First-principles data

[r²SCAN+rVV10] magnesium mercury zinc selenide MgHgZn2Se4 (I-42m, no. 121): mean net atomic charge of Mg from Bader analysis = 1.64 e, mean net atomic charge of Hg from Bader analysis = 0.42 e, mean net atomic charge of Zn from Bader analysis = 0.84 e, mean net atomic charge of Se from Bader analysis = -0.94 e
[r²SCAN+rVV10] NiPd2Se6 (C2/m) (remark: metallic, and in good metals electrons carry most of the heat): ratio of bulk modulus to shear modulus = 3.34, compressional wave velocity = 3.02 km/s, transverse wave speed cT = 1.40 km/s, mean sound speed = 1.57 km/s, characteristic Debye temperature Θ = 170 K, glass limit of κ_lat = 0.43 W/m·K
[r2SCAN meta-GGA] Y3Sn2 intermetallic (P4/mbm, no. 127): Y 4d contribution to N(EF) in states per eV per Y atom = 0.94, Sn 5s contribution to N(EF) in states per eV per Sn atom = 0.032, Sn 5p contribution to N(EF) in states per eV per Sn atom = 0.41
[r2SCAN meta-GGA] BiMgPaO6 (P312): r2SCAN gap without SOC = 2.20 eV